{"compound": "β-Si3N4(0001) with 6.0 Si-H and 6.0 NH per nm²", "system": "recoil ejection of H from the surface, kick along the outward normal to the H atom, which has 1 H-N bond to the surface and lies 0.37 Å below the highest atom, 1.50 nm² cell at 0 K", "method": "PBEsol on r²SCAN geometries", "remark": "not checked against measurements", "frozen-atom removal energy (to take neutral H far away with every atom frozen) [eV]": 4.96}
{"compound": "adsorbate-free InP(110)", "system": "recoil ejection of In from the surface, kick along the outward normal to the In atom, which has 3 In-P bonds to the surface and lies 0.64 Å below the highest atom, 1.47 nm² cell at 0 K", "method": "r²SCAN", "remark": "not checked against measurements", "frozen-atom removal energy (to take neutral In far away with every atom frozen) [eV]": 5.93}
{"compound": "(111)-oriented copper with 1.5 × 10¹⁴ hydrogen atoms/cm² added to its bare surface", "system": "recoil ejection of H from the surface, kick along the outward normal to the H atom, which has 3 H-Cu bonds to the surface and is outermost, 0.66 nm² cell at 0 K", "method": "r²SCAN+rVV10 on r²SCAN geometries", "remark": "the same calculation in r2SCAN missed its lab check on differences between elements' cohesive energies", "frozen-atom removal energy (to take neutral H far away with every atom frozen) [eV]": 2.68}
{"compound": "(100)-oriented molybdenum with 5.1 × 10¹⁴ sulfur atoms/cm² added to its bare surface", "system": "recoil ejection of Mo from the surface, kick along the outward normal to the Mo atom, which has 9 Mo-Mo and 2 Mo-S bonds to the surface and lies 1.06 Å below the highest atom, 0.79 nm² cell at 0 K", "method": "r²SCAN", "remark": "this method missed its lab check on differences between elements' cohesive energies", "frozen-atom removal energy (to take neutral Mo far away with every atom frozen) [eV]": 6.43}
{"compound": "Si0.5Ge0.5 (100) (2×1) dimer-reconstructed surface, one H per dimer atom, with 19.6 extra O/nm²", "system": "recoil ejection of H from the surface, kick along the outward normal to the H atom, which has 1 H-O bond to the surface and lies 0.63 Å below the highest atom, 1.22 nm² cell at 0 K", "method": "r²SCAN+rVV10 on r²SCAN geometries", "remark": "not checked against measurements", "frozen-atom removal energy (to take neutral H far away with every atom frozen) [eV]": 5.23}
{"compound": "H-saturated Si(110) (one H per surface Si) after addition of 6.4 H/nm²", "system": "recoil ejection of H from the surface, kick along the outward normal to the H atom, which has 1 H-Si bond to the surface and is outermost, 1.25 nm² cell at 0 K", "method": "HSE06 on r²SCAN geometries", "remark": "the same calculation in r2SCAN missed its lab check on differences between elements' cohesive energies", "frozen-atom removal energy (to take neutral H far away with every atom frozen) [eV]": 3.81}
{"compound": "α-cristobalite SiO2(101) with a single-silanol density of 4.9 nm⁻², plus 3.7 HCl/nm²", "system": "recoil ejection of H from the surface, kick along the outward normal to the H atom and not to its ligands, which has 1 H-Cl bond to the surface or its ligands and lies 0.40 Å below the highest atom, 1.63 nm² cell at 0 K", "method": "HSE06 on r²SCAN geometries", "remark": "not checked against measurements", "frozen-atom removal energy (to take neutral H far away with every atom frozen) [eV]": 4.49}
{"compound": "chlorinated α-Al2O3(0001), with 5.1 terminal Cl and 5.1 bridging OH per nm²", "system": "recoil ejection of OH from the surface, kick along the outward normal to the group OH as a whole, which has 3 O-Al bonds to the surface and whose O lies 2.63 Å below the highest atom, 1.37 nm² cell at 0 K", "method": "PBEsol on r²SCAN geometries", "remark": "not checked against measurements", "frozen-atom removal energy (to take neutral OH far away with every atom frozen) [eV]": 7.10}
{"compound": "TiN(100) with 3 F substituted for each N at 1.4 per nm², from the bare surface", "system": "recoil ejection of Ti from the surface, kick along the outward normal to the Ti atom, which has 4 Ti-N and 1 Ti-F bonds to the surface and lies 2.04 Å below the highest atom, 0.71 nm² cell at 0 K", "method": "RPBE on r²SCAN geometries", "remark": "not checked against measurements; the free atom's calculated spin isn't the real one's", "frozen-atom removal energy (to take neutral Ti far away with every atom frozen) [eV]": 7.91}
{"compound": "(110)-oriented tungsten with 28.3 × 10¹⁴ fluorine atoms/cm² added to its bare surface", "system": "recoil ejection of F from the surface, kick along the outward normal to the F atom, which has 1 F-W bond to the surface and is outermost, 0.85 nm² cell at 0 K", "method": "PBEsol on r²SCAN geometries", "remark": "the same calculation in r2SCAN missed its lab check on differences between elements' cohesive energies", "frozen-atom removal energy (to take neutral F far away with every atom frozen) [eV]": 6.89}
{"compound": "hydroxylated anatase TiO2(001), with 4.7 terminal OH per nm²", "system": "recoil ejection of OH from the surface, kick along the outward normal to the group OH as a whole, which has 1 O-Ti bond to the surface and whose O lies 0.75 Å below the highest atom, 1.28 nm² cell at 0 K", "method": "r²SCAN+rVV10 on r²SCAN geometries", "remark": "not checked against measurements", "frozen-atom removal energy (to take neutral OH far away with every atom frozen) [eV]": 5.28}
{"compound": "restructured form of amorphous HfO2 with F", "system": "recoil ejection of HfF from the surface, kick along the outward normal to the group HfF as a whole, which has 2 Hf-O and 3 Hf-F bonds to the surface and whose Hf lies 1.90 Å below the highest atom, 1.19 nm² cell at 0 K", "method": "r²SCAN", "remark": "not checked against measurements; a learned potential made the glass", "frozen-atom removal energy (to take neutral HfF far away with every atom frozen) [eV]": 20.04}
{"compound": "bare In0.5Ga0.5As(110)", "system": "recoil ejection of In from the surface, kick 25° from the outward normal at a random open azimuth to the In atom, which has 3 In-As bonds to the surface and lies 0.71 Å below the highest atom, 1.46 nm² cell at 0 K", "method": "r²SCAN+rVV10 on r²SCAN geometries", "remark": "not checked against measurements", "frozen-atom removal energy (to take neutral In far away with every atom frozen) [eV]": 5.56}
{"compound": "initially bare Ru(0001), then modified (added Cl: 5.3 per nm²)", "system": "recoil ejection of RuCl from the surface, kick along the outward normal to the group fragment of 1 Ru and 1 Cl as a whole with ligands that it shared with its neighbours, which has 9 Ru-Ru and 2 Cl-Ru bonds to the surface and whose Ru lies 1.96 Å below the highest atom, 0.76 nm² cell at 0 K", "method": "r²SCAN+rVV10 on r²SCAN geometries", "remark": "the same calculation in r2SCAN missed its lab check on differences between elements' cohesive energies", "frozen-atom removal energy (to take neutral fragment of 1 Ru and 1 Cl far away with every atom frozen) [eV]": 9.09}
{"compound": "GaAs(110) slab whose top Ga atoms each carry one OH and whose top As atoms each carry one H", "system": "recoil ejection of AsH from the surface, kick along the outward normal to the group AsH as a whole, which has 3 As-Ga bonds to the surface and whose As lies 2.08 Å below the highest atom, 1.35 nm² cell at 0 K", "method": "RPBE on r²SCAN geometries", "remark": "not checked against measurements", "frozen-atom removal energy (to take neutral AsH far away with every atom frozen) [eV]": 4.35}
{"compound": "bare GaN(10-10)", "system": "recoil ejection of Ga from the surface, kick along the outward normal to the Ga atom, which has 3 Ga-N bonds to the surface and lies 0.26 Å below the highest atom, 0.99 nm² cell at 0 K", "method": "HSE06 on r²SCAN geometries", "remark": "not checked against measurements", "frozen-atom removal energy (to take neutral Ga far away with every atom frozen) [eV]": 9.19}
{"compound": "bare p(2×2) buckled-dimer (100) surface of germanium modified by adding 9.4 fluorine atoms per square nanometer", "system": "recoil ejection of F from the surface, kick along the outward normal to the F atom, which has 1 F-Ge bond to the surface and is outermost, 1.28 nm² cell at 0 K", "method": "HSE06 on r²SCAN geometries", "remark": "the same calculation in r2SCAN missed its lab check on differences between elements' cohesive energies", "frozen-atom removal energy (to take neutral F far away with every atom frozen) [eV]": 4.77}
{"compound": "ML MoS2:O (O in place of S, 2.9 per nm²)", "system": "recoil ejection of Mo from the surface, kick along the outward normal to the Mo atom, which has 4 Mo-S and 2 Mo-O bonds to the surface and lies 1.66 Å below the highest atom, 1.40 nm² cell at 0 K", "method": "r²SCAN+rVV10 on r²SCAN geometries", "remark": "not checked against measurements", "frozen-atom removal energy (to take neutral Mo far away with every atom frozen) [eV]": 14.26}
{"compound": "AlN(0001) with an F to top-Al ratio of 3:4", "system": "recoil ejection of AlF from the surface, kick along the outward normal to the group AlF as a whole, which has 3 Al-N bonds to the surface and whose Al lies 1.67 Å below the highest atom, 1.00 nm² cell at 0 K", "method": "PBEsol on r²SCAN geometries", "remark": "not checked against measurements", "frozen-atom removal energy (to take neutral AlF far away with every atom frozen) [eV]": 9.31}
{"compound": "bare bixbyite Y2O3(111)", "system": "recoil ejection of O from the surface, kick along the outward normal to the O atom, which has 4 O-Y bonds to the surface and lies 1.36 Å below the highest atom, 1.94 nm² cell at 0 K", "method": "RPBE on r²SCAN geometries", "remark": "not checked against measurements", "frozen-atom removal energy (to take neutral O far away with every atom frozen) [eV]": 8.87}
{"compound": "Cl-for-OH exchanged (5.2 nm⁻²) reconstructed amorphous InGaZnO4 with OH", "system": "recoil ejection of GaCl from the surface, kick along the outward normal to the group GaCl as a whole with ligands that it shared with its neighbours, which has 3 Ga-O and 1 Cl-In bonds to the surface and whose Ga lies 3.27 Å below the highest atom, 1.16 nm² cell at 0 K", "method": "HSE06 on r²SCAN geometries", "remark": "not checked against measurements; a learned potential made the glass", "frozen-atom removal energy (to take neutral GaCl far away with every atom frozen) [eV]": 8.62}
{"compound": "initially bare MgO(100), then modified (O replaced by 2 F: 5.7 per nm²)", "system": "recoil ejection of MgF4 from the surface, kick along the outward normal to the group MgF4 as a whole with ligands that it shared with its neighbours, which has 1 Mg-O and 8 F-Mg bonds to the surface and whose Mg lies 0.16 Å below the highest atom, 1.41 nm² cell at 0 K", "method": "r²SCAN+rVV10 on r²SCAN geometries", "remark": "not checked against measurements", "frozen-atom removal energy (to take neutral MgF4 far away with every atom frozen) [eV]": 17.95}
{"compound": "bare Co(0001)", "system": "recoil ejection of Co from the surface, kick 50° from the outward normal at a random open azimuth to the Co atom, which has 9 Co-Co bonds to the surface and is outermost, 0.63 nm² cell at 0 K", "method": "PBEsol on r²SCAN geometries", "remark": "the same calculation in r2SCAN missed its lab check on differences between elements' cohesive energies", "frozen-atom removal energy (to take neutral Co far away with every atom frozen) [eV]": 7.31}
{"compound": "(110)-oriented aluminum with 13.3 × 10¹⁴ fluorine atoms/cm² added to its bare surface", "system": "recoil ejection of F from the surface, kick along the outward normal to the F atom, which has 1 F-Al bond to the surface and is outermost, 0.90 nm² cell at 0 K", "method": "r²SCAN", "remark": "this method missed its lab check on differences between elements' cohesive energies", "frozen-atom removal energy (to take neutral F far away with every atom frozen) [eV]": 7.03}